Simulation summary

When a surface Mo atom (bonded to O and 10 Mo, and to N of the adsorbate; 1.1 Å below the adsorbate-free surface's top heavy atom) beside intact adsorbed imidazole on O-covered Mo(110) (0.50 ML, threefold sites, 2×1) (coverage 0.89 per nm²) is calculated with r2SCAN+rVV10 (remark: at best metastable, as a reacted form is lower), the bond distance R(Mo–O) is 2.05 Å, the shortest Mo–Mo bond length is 2.58 Å, the largest bonded Mo–Mo distance is 3.18 Å and the distance from surface Mo to the bonded N atom of the adsorbate is 2.50 Å.